Computed values

When one sulfur atom captured by a single vacancy in cubic molybdenum (Mo) (Im-3m, cubic) (equilibrium vacancies, 1 bar S2, compound formation excluded) is calculated with RPBE on rescaled r2SCAN geometries (remark: not checked against measurements), the common logarithm of the equilibrium S-to-host atom ratio in solid solution at 100 °C is -15.6, the common logarithm of the equilibrium S-to-host atom ratio in solid solution at 400 °C is -10.1 and the common logarithm of the equilibrium S-to-host atom ratio in solid solution at 800 °C is -7.5. We ran r2SCAN+rVV10 on rescaled r2SCAN geometries on S_i in cubic ruthenium monoaluminide (RuAl) (Pm-3m, cubic) (S2 partial pressure of 1 bar, provided no compound precipitates) (remark: not checked against measurements) and found that its common logarithm of the equilibrium S-to-host atom ratio in solid solution at 100 °C is -33.6, its common logarithm of the equilibrium S-to-host atom ratio in solid solution at 400 °C is -20.9 and its common logarithm of the equilibrium S-to-host atom ratio in solid solution at 800 °C is -15.0. When interstitial S in Cu (Fm-3m) (under 1 bar each of H2S and H2, if no compound forms) is calculated with PBEsol on rescaled r2SCAN geometries (remark: not checked against measurements), the common logarithm of the equilibrium S-to-host atom ratio in solid solution at 100 °C is -40.8, the common logarithm of the equilibrium S-to-host atom ratio in solid solution at 400 °C is -23.7 and the common logarithm of the equilibrium S-to-host atom ratio in solid solution at 800 °C is -15.7.